Computed values

* Ga2SiTe (#122), phosphorus at the silicon position, 1 in 8: GGA-PBEsol substitution energy -0.15 eV
* BSi2As (110) surface (#122), 9.0 Å film: PBEsol+D3(BJ) theoretical E_gap 0.00 eV
* CdHg2Se3 (#9): WC (remark: doubtful: it includes the strain energy of another functional's geometry) formation energy -0.33 eV/atom
* Au2Zn3 (P-3m1), Ni substituting for Au, 1 in 18: r²SCAN+rVV10 near-Fermi-level density of states (DOS, window half-width ≈ 0.4 eV) 0.334 states/eV per atom
* Pt5PdCu6 (001) surface (#10), 13.0 Å film: DFT-LDA work function 5.69 eV
* TaMoAs2 (#164): r²SCAN+SOC near-Fermi-level density of states (DOS, window half-width ≈ 0.4 eV) 0.436 states/eV per atom
* MoVSe2Te2 (#6), isolated sheet, 1 layer: HSE (remark: doubtful: it includes the strain energy of another functional's geometry) formation energy -0.54 eV/atom
* NbCo2 (#227), chromium at the niobium position, 1 in 8: PBEsol+SOC near-Fermi-level density of states (DOS, window half-width ≈ 0.4 eV) 1.476 states/eV per atom, largest atomic spin magnetic moment 2.326 μ_B, largest absolute orbital contribution to an atom's magnetic moment 0.017 μ_B
* TiAu2Al, film with its surfaces parallel to the (110) planes, about 9 Å thick, with Ga for the outermost Al: GGA-PBEsol theoretical E_gap 0.00 eV
* Pt2NiSi4 (10-11) surface (#166), 9.7 Å film: r²SCAN work function 4.87 eV
* MgHf2C (11-20) surface (#160), 4.9 Å film: HSE theoretical E_gap 0.00 eV
* La2RuN3 (#71), neutral nitrogen monovacancy (next to 2 Ru), 30-atom cell: r²SCAN mean radial displacement of the defect's first coordination shell (positive outward) 0.148 Å, largest displacement magnitude among host-lattice atoms 0.260 Å
* Y6ZnTe3S2 (#12): GGA-PBEsol near-Fermi-level density of states (DOS, window half-width ≈ 0.4 eV) 0.453 states/eV per atom
* NbV2C (010) surface (#63), 4.4 Å film: optB88-vdW near-Fermi-level density of states (DOS, window half-width ≈ 0.2 eV) 1.281 states/eV per atom
* Y2Rh2Zn (C2/c), (010) surface, 10.6 Å film: HSEsol work function 3.31 eV
* CoPtNi3Al5 (#99), neutral cobalt antisite on the aluminum site (site 5 of 5), 40-atom cell, from the pure elements: r²SCAN defect formation energy 1.36 eV